Calculated properties

ZrTe2, ultrathin sheet, uniaxial strain ε_xx = +0.5%, x ∥ shortest lattice vector by PBE => workfunction 4.89 eV
K2NiF4-type Sr2CrO4 by PBE => average DOS within approximately ±0.2 eV of the Fermi level 0.404 states/eV per atom, near-E_F spin polarization 98.34 %, largest single-site spin moment (m_max) 1.852 Bohr magnetons
InAlSb2 (Ima2) by PBE => ΔE_f -0.15 eV per atom
SrCaRu2O6 (Fm-3m) by PBEsol+U => average DOS within approximately ±0.2 eV of the Fermi level 0.502 states/eV per atom, near-E_F spin polarization 9.45 %, largest single-site spin moment (m_max) 1.172 Bohr magnetons
RuSe2 (Pnnm), under uniaxial strain of -2.4% in the [010] direction by PBEsol (remark: without LO-TO splitting) => highest phonon wavenumber at q = 0 (without LO–TO splitting) 304 cm⁻¹
ZrWC (P3m1), -0.75% (11-20) biaxial strain by PBE => average DOS within approximately ±0.2 eV of the Fermi level 0.538 states/eV per atom, mean Fermi velocity ⟨v_F⟩ 2.123 10⁵ m/s, strain energy 2.387 meV per atom, average in-plane stress (tensile positive) -3.213 GPa
CuAu-ordered Ga2PAs (P-4m2) by GFN1-xTB (tight binding) => volume per atom 23.2 Å3/atom
SnSe, ultrathin sheet, isotropic in-plane strain of -0.75% by PW91 => ionization potential (IP) 4.36 eV